According to r²SCAN, Ta migration by the vacancy mechanism in ZrSi2 (Cmcm) (on Zr's site, paired with a vacancy of Zr, axes c < a < b) has a Bader charge of Ta in the lowest-energy configuration of 1.04 e, a magnetic moment of Ta in the lowest-energy state of 0 Bohr magnetons, a defect-induced volume change upon relaxation, lowest-energy state of -15.0 Å³ and a d_min(Ta-Si) in the lowest-energy configuration of 2.62 Å.
At the r2SCAN on r2SCAN+rVV10 geometries level, a Ta atom (in C8H24N4Ta; bonded to 4 N, and to Ge of the surface) of the adsorbed product of the step Ta(NMe2)5 → Ta(NMe2)4* + NMe2* on clean (100) surface of germanium with p(2×2) ordering of buckled dimers (coverage = 0.78/nm2) (remark: the product may have lower forms; less sure, as electrons probably drifted into a level that the hole pulls down) shows a QTAIM charge of Ta in the presence of the core hole, including the hole's charge of 1.90 e and an adsorbate Bader electron gain in the core-hole state (overstates charge transfer) of 0.66.
At the r²SCAN level, Ta migration by the interstitial mechanism in Ni3Si (Pm-3m) shows a Bader charge of Ta in the lowest-energy configuration of 1.40 e, a magnetic moment of Ta in the lowest-energy state of 0 Bohr magnetons, a defect-induced volume change upon relaxation, lowest-energy state of 27.6 Å³, a d_min(Ta-Ni) in the lowest-energy configuration of 2.51 Å and a d_min(Ta-Si) in the lowest-energy configuration of 2.67 Å.
At the r2SCAN on r2SCAN+rVV10 geometries level, a Ta atom (bonded to 5 Cl, and to 2 N of the surface) of intact adsorbed TaCl5 on clean AlN(10-10) surface (coverage = 1.08/nm2) (remark: partly dissociated, with a bond stretched by over 18%; at best metastable, as a reacted form is lower; less sure, as electrons probably drifted into a level that the hole pulls down) shows a QTAIM charge of Ta in the presence of the core hole, including the hole's charge of 2.13 e and an adsorbate Bader electron gain in the core-hole state (overstates charge transfer) of 0.73.
At the r2SCAN on r2SCAN+rVV10 geometries level, a surface Ta atom (bonded to 10 Ta, and to N of the adsorbate; level with the adsorbate-free surface's top heavy atom; one of 2 alike) beside adsorbed atomic N on bare (110)-oriented tantalum surface (coverage = 0.81/nm2) shows a ground-state Bader charge of Ta of 0.28 e and a QTAIM charge of Ta in the presence of the core hole, including the hole's charge of -0.40 e.
According to r²SCAN, vacancy-assisted Ta migration in niobium disilicide (NbSi2) (P6_222) (substitutional on the Nb site, paired with V_Nb) has a QB(Ta, TS) from Bader charge analysis of 0.91 e, a m_Ta at the TS of 0 Bohr magnetons, a V_rel (saddle point) of 3.0 Å³, a minimum Ta-Si distance at the transition state of 2.56 Å and a minimum Ta-Nb distance at the transition state of 3.24 Å.
According to r²SCAN, Ta at a substitutional site in ruthenium (Ru) (P6_3/mmc) (96-atom host supercell) has a partial charge on tantalum from Bader analysis of 1.36 e, a nearest Ta–Ru separation of 2.68 Å, an off-centre shift of tantalum relative to its lattice site of 0.00 Å, a CN(Ta) of 12, a defect relaxation volume of 4.1 Å³ and a minimum elastic dipole eigenvalue P_min of 8.0 eV.
According to r2SCAN on r2SCAN+rVV10 geometries, a surface Ta atom (bonded to 5 N, and to C of the adsorbate; 0.4 Å below the adsorbate-free surface's top heavy atom; one of 2 alike) beside intact adsorbed W(CO)6 on clean, distorted cubic TaN(100) surface (coverage = 0.65/nm2) (remark: the thin slab distorts; the surface is metastable, as it has a lower form; a lower magnetic state wasn't used) has a ground-state Bader charge of Ta of 1.88 e and a QTAIM charge of Ta in the presence of the core hole, including the hole's charge of 1.39 e.
According to r2SCAN on r2SCAN+rVV10 geometries, a Ta atom (in C8H24N4Ta; bonded to 4 N, and to 2 O of the surface) of the adsorbed product of the step Ta(NMe2)5 → Ta(NMe2)4* + NMe2* on bare monoclinic HfO2(-111) (coverage 0.76 per nm²) (remark: the product may have lower forms) has a ground-state Bader charge of Ta of 2.70 e.
At the r²SCAN level, Ta migration by the vacancy mechanism in Mo3Si (Pm-3n) (on Mo's site, paired with a vacancy of Mo) shows a Bader charge of Ta in the lowest-energy configuration of 0.97 e, a magnetic moment of Ta in the lowest-energy state of 0 Bohr magnetons, a defect-induced volume change upon relaxation, lowest-energy state of -3.9 Å³, a d_min(Ta-Mo) in the lowest-energy configuration of 2.59 Å and a d_min(Ta-Si) in the lowest-energy configuration of 2.66 Å.